Calculated properties

Crystal & Space group & Case & Functional & D(E) averaged from about 0.2 eV below to about 0.2 eV above E$_{F}$ [states/eV per atom] \\
\hline
PtCo$_{3}$Al$_{4}$ & P4/mmm & - & BLYP & 0.337 \\
V2CoGa & Ama2 & - & AM05 & 0.914 \\
PbSnZn$_{2}$Se$_{4}$ & R3m & - & SG4 & 0.095 \\
Sc$_{4}$FeAl$_{3}$ & P4/mmm & - & DFT-LDA & 0.400 \\
PdCdCu3 & C2/c & - & HSE12 & 0.214 \\
MgCdZn2Se4 & I-4m2 & - & PBEsol+U & 0.186 \\
RhPt5 & P4/mmm & +4.5% biaxial strain in the (001) plane & AM05 & 1.863 \\
PdNiSn$_{4}$ & P4/mmm & uniaxial strain ∥ [001]: +1.5% & DFT-LDA & 0.429 \\